DFT results

barium lanthanum iron oxide Ba3La2Fe3O12 (space group P1) by r²SCAN+U => calculated VBM–CBM gap 1.1 eV
Cu2ZnB2S5 (space group C222_1) by GGA-PBE => ρ_calc 4.05 g/cc, signed distance to the hull of all other phases (positive above) 22 meV/atom, atomization energy per atom 4.02 eV per atom
LiScGeO4 (space group P4_122) by r²SCAN => heat of formation -2.6 eV per atom
Rb2NiCl5 (space group P4/mmm) by r²SCAN+U+rVV10 => ρ_calc 3.01 g/cc, signed distance to the hull of all other phases (positive above) 71 meV/atom
Mn2Ni2GeAs (space group P-4m2) by r²SCAN => ρ_calc 7.13 g/cc, signed distance to the hull of all other phases (positive above) 30 meV/atom, atomization energy per atom 4.09 eV per atom, D(E_F) 0.38 per eV per atom
barium antimonide Ba2Sb (space group I422) by r²SCAN => maximum local magnetic moment 0.20 μ_B, magnetisation μ_0M 0.07 T, unsigned degree of spin polarisation at E_F 35 %, energy by which FM order is favored over the best competing order 42 meV per magnetic atom
rubidium manganese oxide RbMnO4 (space group I4_1/a) by HSE => calculated VBM–CBM gap 3.2 eV
rubidium gadolinium oxide Rb3GdO3 (space group Cmcm) by r²SCAN => ρ_calc 4.49 g/cc, signed distance to the hull of all other phases (positive above) 18 meV/atom, atomization energy per atom 4.18 eV per atom